Calculated properties

| Formula | Symmetry | Case | Method | Remark | Electromigration wind-force coefficient K, Z*_wind × ρ, with j parallel to the jump vector (negative = force in the direction of electron flow) [uOhm cm] |
|---|---|---|---|---|---|
| Ru | P63/mmc | jump of one solute Ni atom into a neighboring Ru vacancy, 2.7 Å jump with fractional vector 1, 1, 0 | RPBE + a wind-force scattering model | the same calculation in r2SCAN missed its lab check; its sign is often wrong in transition metals | -23 |
| Cu | Fm-3m | vacancy-mediated jump of one In solute atom into an adjacent vacant Cu site, jump vector (0, 0.5, 0.5) in fractional coordinates, jump length 2.53 Å | LAK + a wind-force scattering model | the same calculation in r2SCAN missed its lab check | -121 |